* ScRbO2 (P6_3/mmc): r2SCAN+rVV10 mass density 4.67 g/cc, signed distance to the hull of all other phases (positive above) -48 meV/atom, cohesive energy 5.69 eV atom⁻¹